DFT results

cubic Ca₃MgSe₄ (Pm3̄m) was studied in r2SCAN+rVV10, where its bulk elastic modulus equals 56 GPa.
rhombohedral Sr₃Ga₂O₆ (R3̄) was studied in r²SCAN, where its theoretical density equals 4.64 g/cm³, its formation energy ΔE_cp relative to the most competing phases equals 45 meV atom⁻¹ and its cohesion energy equals 5.18 eV/atom.